Calculated properties

1. CsRbIrClBr5 (Imm2, #44): r2SCAN net magnetic moment 0.11 μB per atom
2. ordered InP0.5Sb0.5 (P1, #1): r2SCAN lattice constant a 6.215 Å, lattice constant b 7.599 Å, lattice constant c 8.826 Å
3. ordered Cd0.2Zn0.8S (Imm2, #44): Stillinger-Weber (force field) (remark: without LO-TO splitting) highest zone-center phonon frequency 465 cm⁻¹
4. LiH3O2 (C2/m, #12), neutral point defect V_H (site 2 of 2), 48 atoms per supercell: RS-DDH (remark: doubtful) computed widest gap near the Fermi level 5.703 eV
5. VMo4 (R-3m): PBEsol lowest optical phonon at the zone centre (negative if imaginary) 211.8 cm⁻¹
6. MoWB (P4/mbm, #127): r2SCAN density 13.18 g/cm³, mean distance to the nearest neighbour 2.368 Å, lattice constant a 5.546 Å, lattice constant c 4.761 Å, mean distance from Mo to its 15 nearest neighbours 2.760 Å
7. BaMgSeSO8 (R3): PBEsol bulk modulus 53 GPa
8. MnFe5Ni (R3m, #160): MACE-MPA-0 (machine-learned potential) shear modulus (Hill average) 50.89 GPa, Young's modulus (Hill average) 133.1 GPa, elastic constant C11 224.3 GPa, elastic constant C12 70.72 GPa, elastic constant C13 41.44 GPa, elastic constant C33 281.6 GPa
9. ScMnS2 (P4/mmm, #123): r2SCAN density of states within about 0.4 eV of the Fermi level 0.379 states/eV per atom, spin polarisation near the Fermi level -48.68 %, shear modulus (Hill average) 48.47 GPa, Young's modulus (Hill average) 124.1 GPa, largest spin moment on one atom 4.283 μB, energy of mixing from ScS and MnS in the Fm-3m structure -8.759 meV/atom
10. MgRh3In2 (Cmmm), (010) surface, 20.1 Å film: v2-sregTM work function 4.45 eV
11. ScMnGe(001) surface (I4/mmm, #139), t_film = 6.7 Å: LDA net magnetic moment 0.44 μB per atom
12. Zn2TiSnO6 (R3, #146): PET-MAD-S 1.6 (machine-learned potential) elastic Debye temperature 567.6 K
13. Y4Pd3Cu (Pmm2, #25), neutral point defect V_Y (next to 1 Cu and 6 Pd), 32-atom supercell, referenced to the pure elements: LDA (remark: doubtful: it includes the strain energy of another functional's geometry) formation energy 3.81 eV
14. TiWCr2N2 (P4mm, #99), point defect O_N (next to 1 Cr, 1 Ti and 4 W), substitution level 1/8: PBEsol substitution energy -0.45 eV
15. CaNiGa2(001) surface (Cmcm, #63), t_film = 10.3 Å: r2SCAN surface energy 1.24 J/m²
16. Fe6BSi2 (P31m, #157), neutral point defect Si_Fe (14-fold site), 27-atom supercell, referenced to the pure elements: HSE06 (remark: doubtful: it includes the strain energy of another functional's geometry) formation energy 1.60 eV
17. Cd2SnS4 (I-42m, #121): PBEsol hole mass (harmonic mean over directions) 0.441 m_e
18. Co4PdNi (P3m1, #156): PBEsol net magnetic moment 1.26 μB per atom
19. Ca2Cu2Sn(010) surface (C2/c, #15), t_film = 11.2 Å: HISS computed band gap 0.00 eV
20. Y4Ga2O (I4/mmm, #139), neutral point defect Y_Ga, 35-atom supercell, referenced to the pure elements: r2SCAN formation energy 3.80 eV
21. HfNbCS (P-6m2, #187), point defect Ti_Nb, substitution level 1/8: r2SCAN substitution energy -0.95 eV
22. Ni4AuIn (F-43m, #216), neutral point defect Ni_In, 24-atom supercell, referenced to the pure elements: r2SCAN (remark: not the ground state; doubtful) formation energy 1.16 eV
23. CsLi2BaBr5 (P4/mmm, #123), point defect S_Br (6-fold site), substitution level 1/20: r2SCAN net spin moment of the cell 1 μB, largest spin moment on one atom 0.627 μB
24. GeBi4Te7 (P-3m1, #164): DD-PBE0+SOC computed gap between filled and empty levels 0.050 eV